We ran ωB97M-V//r²SCAN+rVV10 on the reaction O-Cu(hfac)* + H2O → O-Cu(OH)* + Hhfac (co-reactant's ligand exchange; following O-H* + Cu(hfac)2 → O-Cu(hfac)* + Hhfac; the grafted Cu is bonded to one O of the surface) on α-cristobalite SiO2(101) with 4.9 single silanols per nm² (1.63 nm² cell) (remark: not checked against measurements) and found that its adsorption energy before reaction (negative if bound) is -1.03 eV, its reaction energy ΔE, separated reactants → separated products is 0.94 eV, its energy of the adsorbed products relative to the separated reactants, before desorption is 0.34 eV and its E_des (product) is 0.60 eV.